Simulation summary

Calculations on BSe [Fmm2] with rev-vdW-DF2 yield a calculated energy gap of 1.79 eV.

Calculations on LuAuGe [P6_3mc, No. 186] (+1% uniaxial strain along [1-100]) with r2SCAN (remark: doubtful: the average over energy may be far from the value at the Fermi level itself, and can even change the other way) yield an electronic DOS in a window of about ±0.2 eV centered on the Fermi energy of 0.175 states/eV per atom.

Calculations on Mo2P3 [P-6m2, No. 187] (+2.25% biaxial strain in the (0001) plane, other dimensions held) with HSE06 (remark: without LO-TO splitting) yield a highest-frequency Γ mode without LO–TO splitting of 558 cm⁻¹.

Calculations on InAl2GaO6 [Cm, No. 8] with r2SCAN+rVV10 yield an electron effective mass m* of 0.32 m0.

Calculations on ZrMoS4 [Pmmn] (+2.4% uniaxial strain along [100]) with OFR2 yield an electronic DOS in a window of about ±0.4 eV centered on the Fermi energy of 0.592 states/eV per atom.

Calculations on ZnPbSn2P3Sb [P1, No. 1] with r2SCAN yield a V/N of 27.5 Å^3/atom.

Calculations on ScAgO2 [P6_3/mmc, No. 194] with vdW-DF-cx yield a V/N of 13.7 Å^3/atom.

With r2SCAN, we obtain for BaCuGa [P4/nmm, No. 129] (on the lattice of BaPdGa) an electronic DOS in a window of about ±0.2 eV centered on the Fermi energy of 0.915 states/eV per atom, a directionally averaged bare plasma frequency of 3.186 eV, an ab-plane unscreened plasma frequency of 3.732 eV, an intraband plasma energy for polarisation parallel to the c axis of 1.613 eV, a directionally averaged resistivity–mean free path product of 18.58 10⁻¹⁶ Ω m² and a (ρλ)_ab of 13.75 10⁻¹⁶ Ω m².

With AM05, we obtain for TaNi2Si2 [I4/mmm, No. 139] a lowest optical phonon frequency at Γ (imaginary shown as negative) of 139.6 cm⁻¹.

Calculations on Al5Bi2As2Sb [R3m, No. 160] with PET-OMAD-S (machine-learned potential) yield a formation energy from the elements of -0.10 eV atom⁻¹.

With PBEsol, we obtain for Mg2Zn5STe6 [R3m, No. 160] a formation energy from the elements of -0.53 eV atom⁻¹.

Calculations on La2Fe2Al2C [C2/m, No. 12] (+1.6% biaxial strain in the (001) plane) with HSE06 yield a V/N of 19.5 Å^3/atom.

Calculations on GePb2C2Sn [P3m1, No. 156] with HSE06 yield a formation energy from the elements of 1.04 eV atom⁻¹.

With WC, we obtain for AgGa2Ge [P4/mmm, No. 123] (remark: doubtful) a Fermi velocity averaged over the Fermi surface of 11.42 10⁵ m/s.

With HSE06, we obtain for TaVIr2O8 [Immm, No. 71] (+1% biaxial strain in the (001) plane) an electronic DOS in a window of about ±0.4 eV centered on the Fermi energy of 0.119 states/eV per atom, a maximum site-projected spin moment of 1.114 μ_B, an E_strain of 4.796 meV/atom and a mean in-plane stress σ_∥ (positive = tensile) of 7.005 GPa.

Calculations on PbGe3 [R-3m] with MACE-MPA-0 (machine-learned potential) yield a C44 of 11.46 GPa, a polycrystalline Poisson's ratio ν (Hill average) of 0.339, a polycrystalline longitudinal sound velocity of 3.317 km s⁻¹, a transverse wave speed c_T in a polycrystalline solid of 1.637 km s⁻¹ and a Debye temperature Θ_D from the average sound velocity of 180.8 K.

With HISS, we obtain for In5GaAs2Sb4 [C2, No. 5] a V/N of 31.0 Å^3/atom.

With HSE06, we obtain for BaMg2CdGa [I4mm, No. 107] an electronic DOS in a window of about ±0.2 eV centered on the Fermi energy of 0.474 states/eV per atom.

With r2SCAN+D3(BJ), we obtain for WMo2S2Se4 [Cm, No. 8] (+2.4% uniaxial strain along [010]) a lowest optical phonon frequency at Γ (imaginary shown as negative) of 95.90 cm⁻¹.

Calculations on Sc2AsSe [Pmmn, No. 59] with PET-OMAD-S (machine-learned potential) yield a G_H of 52.19 GPa, an isotropic Young's modulus in the Voigt–Reuss–Hill (VRH) scheme of 130.0 GPa, a polycrystalline Poisson's ratio ν (Hill average) of 0.246, a polycrystalline longitudinal sound velocity of 5.495 km s⁻¹, a transverse wave speed c_T in a polycrystalline solid of 3.191 km s⁻¹ and a Debye temperature Θ_D from the average sound velocity of 390.0 K.

Calculations on chalcopyrite beryllium silicon nitride [I-42d, No. 122] (+2% biaxial strain in the (110) plane) with mBEEF yield an E_strain of 11.27 meV/atom and a mean in-plane stress σ_∥ (positive = tensile) of 11.21 GPa.

With PBEsol, we obtain for K2RbLaI6 [R3, No. 146] a formation energy from the elements of -1.66 eV atom⁻¹.

Calculations on HfTi2SiO8 [Imm2, No. 44] with MACE-MPA-0 (machine-learned potential) yield a formation energy from the elements of -3.14 eV atom⁻¹.

With HSE06, we obtain for wurtzite CdTe [P63mc] (+1.5% shear strain between [11-20] and [1-100]) a mean distance to the closest neighbouring atom of 2.838 Å, a minimum first-shell coordination distance d_min of Cd of 2.838 Å and a largest Cd–ligand distance in the first coordination shell of 2.846 Å.